crystal  space group  theory  magnetization M [μB/atom]
V7Fe6B8  No. 175  r2SCAN  0.00
AgHgBr4  C2/m  r²SCAN+rVV10  0.00
La4Ag3  I4/mmm  r2SCAN  0.31
Y3FeGa3Ge2  No. 189  r2SCAN  0.00
Rb2Sc2PaS6  No. 12  r²SCAN+rVV10  0.09
ScHf2Co  No. 63  r2SCAN  0.09
Sc8NiGa3  No. 186  r2SCAN  0.00
Hf5Fe4Zn  P4/mmm  r2SCAN  0.00
BiMnSbO6  No. 102  r²SCAN+U  0.00
KCe(CO3)2  No. 15  r²SCAN+U  0.10
RbSrNpBr6  No. 163  r²SCAN+rVV10  0.44
MgNiMoO(PO4)2  No. 62  r²SCAN+U  0.00
CuPtCrO6  No. 163  r2SCAN  0.11
MnP4O11  No. 14  r²SCAN+U  0.31
VFeCoRh  No. 119  r2SCAN  0.83
K3Mn2Br2F5  I4/mmm  r²SCAN+U  0.00